Computed values

(10-10) facet of wurtzite-structure ZnO, bare before replacement of O by 2 Cl at 1.5 nm⁻², recoil ejection of ZnCl from the surface, kick along the outward surface normal applied to ZnCl as a unit, bridging ligands included, 2 Zn-O, 1 Zn-Cl and 2 Cl-Zn surface bonds, Zn 2.85 Å beneath the topmost atom, 1.34 nm² supercell, T = 0 K / r2SCAN molecular dynamics (remark: not checked against measurements) / estimated final outward KE of escaped ZnCl2 following a recoil of 6.541 eV 0.20 eV / estimated final outward KE of escaped ZnCl2 following a recoil of 6.932 eV 0.57 eV / estimated final outward KE of escaped ZnCl2 following a recoil of 10.21 eV 3.46 eV